Computed values

| Compound | Space group | System | Theory | Remark | CBM effective mass [m₀] |
|---|---|---|---|---|---|
| Ca2LaNbO6 | P21/c | -0.5% uniaxial strain along [001] | DFT (PBEsol) | - | 1.11 |
| C4H6 | C2/m | -2.25% biaxial strain in the (001) plane | HISS | - | 0.64 |
| C5 N4 | R3c, no. 161 | +2.25% [1-100]/[11-20] shear strain | r2SCAN+D3(BJ) | doubtful | 2.13 |
| O7 P4 Se1 | P-1, no. 2 | under 4 GPa | r2SCAN+D3(BJ) | doubtful | 0.82 |
| SrCaS4 | P4/nbm | - | DFT (PBEsol) | - | 0.52 |
| Al1 In3 N5 Y1 | Imm2, no. 44 | lattice parameters set to ScIn3AlN5 values | DFT (LDA) | - | 0.12 |
| C5H8Se3 | C2/c, no. 15 | - | HSE06+D3 | - | 2.05 |
| Ca2 Nb2 O7 | C2/m, no. 12 | - | DFT (r2SCAN) | doubtful | 2.49 |
| MgC2 | P42/mnm | +3% biaxial strain in the (100) plane | DFT (r2SCAN) | - | 0.45 |
| Hf1 Na1 Nb1 O6 Sr1 | F-43m, no. 216 | +3% (001) biaxial strain | DFT (PBEsol) | - | 0.51 |
| ordered KGaI0.5Br2.5 | P1, no. 1 | - | DFT (r2SCAN) | doubtful | 0.53 |
| C4H5N3O2 | P1 | +3% uniaxial strain along [100] | r2SCAN+rVV10 | doubtful | 2.40 |
| Ca2 O8 Sn1 Ti2 | C2/m, no. 12 | uniaxial strain ∥ [001]: -3% | DFT (LDA) | doubtful | 2.33 |
| Hg1 S4 Sn1 Zn2 | I-42m, no. 121 | -3% (001) biaxial strain | DFT (PBEsol) | doubtful: two programs disagree under PBEsol | 0.35 |
| C1 F2 O1 S1 | P2_1/c, no. 14 | -0.75% (010) biaxial strain | rVV10 | - | 3.36 |
| Ag2 Ba1 Mg1 Nb2 O8 | P-3, no. 147 | - | DFT (PBEsol) | - | 0.59 |